{"compound": "I₂LaNSr", "space_group": "Ima2, orthorhombic", "method": "HSE06", "calculated minimum vertical gap between the valence and conduction bands [eV]": 3.05}
{"compound": "HfO₆Ta₂", "space_group": "P4₂/mnm, tetragonal", "method": "HSE06", "calculated minimum vertical gap between the valence and conduction bands [eV]": 0.98}
{"compound": "RbBrCl3", "space_group": "I4/mmm", "method": "HSE06", "calculated minimum vertical gap between the valence and conduction bands [eV]": 2.42}
{"compound": "AsF₆In", "space_group": "R3̄m, rhombohedral", "method": "HSE06", "calculated minimum vertical gap between the valence and conduction bands [eV]": 4.90}
{"compound": "LaN₂OV", "space_group": "Pc, monoclinic", "method": "r²SCAN+D4", "calculated minimum vertical gap between the valence and conduction bands [eV]": 1.67}
{"compound": "Cl₂HgO₄Si₂", "space_group": "R3̄m, rhombohedral", "method": "HSE06", "calculated minimum vertical gap between the valence and conduction bands [eV]": 4.66}
{"compound": "lithium borohydride", "space_group": "P6₃, hexagonal", "method": "HSE06", "calculated minimum vertical gap between the valence and conduction bands [eV]": 8.39}
{"compound": "AuCl₆CuRb₂", "space_group": "I4/mmm, tetragonal", "method": "HSEsol", "calculated minimum vertical gap between the valence and conduction bands [eV]": 1.25, "density ρ [g/cm^3]": 4.03, "energy relative to competing phases [meV/atom]": 20}
{"compound": "Cu₂Mg₂SSe₂", "space_group": "R3m, rhombohedral", "method": "HSEsol", "calculated minimum vertical gap between the valence and conduction bands [eV]": 2.12, "density ρ [g/cm^3]": 5.00, "energy relative to competing phases [meV/atom]": 19}
{"compound": "MnFe2TcO6", "space_group": "R32", "method": "r²SCAN+U", "calculated minimum vertical gap between the valence and conduction bands [eV]": 1.35}
{"compound": "P₂Pb₂Sr", "space_group": "P6₃/mmc, hexagonal", "method": "HSE06", "calculated minimum vertical gap between the valence and conduction bands [eV]": 0.62}
{"compound": "CaCuFe₂O₅", "space_group": "P2₁/m, monoclinic", "method": "r2SCAN", "calculated minimum vertical gap between the valence and conduction bands [eV]": 0.85}